First-principles data

MgZnO2 (space group P3m1), P3m1 order with 33% unlike pairs; DFT (PBEsol); formation energy: -2.10 eV per atom
PbSnO2 (space group Cmc21, No. 36); rVV10; formation energy: -1.29 eV per atom
KLiAgI3 (space group Pmm2, No. 25); SCAN (remark: doubtful: it includes the strain energy of another functional's geometry); formation energy: -1.20 eV per atom
Al4TeSeS2 (space group Fmm2, No. 42); r2SCAN meta-GGA; formation energy: -0.49 eV per atom
rock-salt columbium carbide (space group Fm-3m, No. 225); SevenNet-l3i5 (machine-learned potential); formation energy: -0.53 eV per atom [observed: formation enthalpy = -33.7 kcal/mol (cubic face-centered)]
Pb2HfTiO6 (space group Pmm2, No. 25); DFT (PBEsol) (remark: doubtful: it includes the strain energy of another functional's geometry); formation energy: -2.48 eV per atom
Pt3Se4Te2, 2D form; r2SCAN meta-GGA (remark: doubtful: it includes the strain energy of another functional's geometry); formation energy: -0.40 eV per atom
HfSnS4 (space group Cmmm); MACE-MPA-0 (machine-learned potential); formation energy: -0.83 eV per atom
Ti2Pt2GeSi (space group Pmn21, No. 31); MACE-MPA-0 (machine-learned potential); formation energy: -0.92 eV per atom
1T'-tantalum(IV) telluride (space group C2/m, No. 12); PBE+D3(BJ); formation energy: -0.36 eV per atom
In3ScO6 (space group R-3, No. 148), R-3 ordering, 12% unlike pairs; DFT (PBE) (remark: doubtful: it includes the strain energy of another functional's geometry); formation energy: -1.97 eV per atom
ScNbIr6B (space group F-43m, No. 216); MACE-MPA-0 (machine-learned potential); formation energy: -0.66 eV per atom
SnNbS2Se2 (space group P3m1); TPSS (remark: doubtful: it includes the strain energy of another functional's geometry); formation energy: -0.50 eV per atom
Mg2CuO3 (space group Immm); RPBE+D3 (remark: doubtful: it includes the strain energy of another functional's geometry); formation energy: -1.87 eV per atom
Ta2VN3 (space group P-62m); DFT-LDA (remark: doubtful: it includes the strain energy of another functional's geometry); formation energy: -1.58 eV per atom
Ni3Ag3Sn2 (space group Pmm2, No. 25); DFT (PBEsol); formation energy: 0.02 eV per atom